DFT results

We ran LC-ωPBE on a Si dangling bond (backed by two O and one Si) near the interface of SiO2 on Si(110) (1.4 Å into the amorphous SiO2 from interface 1, total charge 0, reaction: Si• + HCl → Si-Cl + H) (remark: one path at one site in one model; not checked against measurements) and found that its energy barrier from the initial state to the transition state is 0.88 eV, its Ea,rev is 1.07 eV and its total-energy change from initial to final state is -0.20 eV.

We ran transition-state theory on RPBE on an individual Ni adatom on the (110) face of nickel (remark: the same calculation in r2SCAN+rVV10 missed its lab check on barriers; the prefactor is assumed, and may be tenfold off) and found that its exchange frequency per pathway with a surface atom at 25 °C is 42000 s⁻¹, its exchange frequency per pathway with a surface atom at 100 °C is 1.5e+06 s⁻¹, its exchange frequency per pathway with a surface atom at 250 °C is 8.3e+07 s⁻¹ and its exchange frequency per pathway with a surface atom at 400 °C is 7.8e+08 s⁻¹.

When an ordered monolayer of the thiol C12H26S (R-SH → RS* + ½ H2, R = dodecyl) on bare Ir(111) (3.93 molecules per nm², 1 per cell) is calculated with rev-vdW-DF2 (remark: not checked against measurements), the work function of the unfunctionalized surface is 5.78 eV.

When a surface Hf atom (bonded to 6 O, and to O of the adsorbate; 1.8 Å below the adsorbate-free surface's top heavy atom) beside intact adsorbed H2O2 on hydroxylated m-HfO₂(-111) slab with 2.3 singly coordinated and 2.3 bridge-bonded OH groups per nm² of surface (coverage 0.76 per nm²) is calculated with PBEsol ΔSCF on r2SCAN+rVV10 geometries (remark: its lab check passed, but had no case like this; less sure for a transition metal in a compound), the EB(Hf 4f7/2) − EB(substrate Hf 4f7/2) is 0.10 eV.